Mg2Ti3GaO8 in R-3m by SevenNet-0 (machine-learned potential) => enthalpy of formation -2.69 eV per atom
V2W2Mo3 in C2/m by MS-B86bl (remark: doubtful: it includes the strain energy of another functional's geometry) => enthalpy of formation -0.12 eV per atom
Sc2GeCl2 in R-3m by HSE06+D3(BJ) (remark: doubtful: it includes the strain energy of another functional's geometry) => enthalpy of formation -1.73 eV per atom
WTaB in P4/mbm by BLYP => enthalpy of formation -0.38 eV per atom
Mn2IrIn in F-43m by RPA@PBEsol (remark: doubtful: it includes the strain energy of another functional's geometry) => enthalpy of formation -0.15 eV per atom
Al2GaInBSb5 in Cm by DFT-PBEsol => enthalpy of formation 0.08 eV per atom
NiPt3 in P4/mmm by RPA@PBEsol (remark: doubtful: it includes the strain energy of another functional's geometry) => enthalpy of formation -0.07 eV per atom
YBaSe2H in P4/mmm by DFT-r2SCAN => enthalpy of formation -1.83 eV per atom
ordered HgSnS0.5Te1.25Se0.25 in P2/m by DFT-PBEsol => enthalpy of formation -0.17 eV per atom
VTiSi in P4/nmm by DFT (LDA) => enthalpy of formation -0.72 eV per atom
HgPb4S3Se2 in I4/mmm by WC (remark: doubtful: it includes the strain energy of another functional's geometry) => enthalpy of formation -0.51 eV per atom
CeSeF in P63/mmc by DFT-r2SCAN => enthalpy of formation -3.16 eV per atom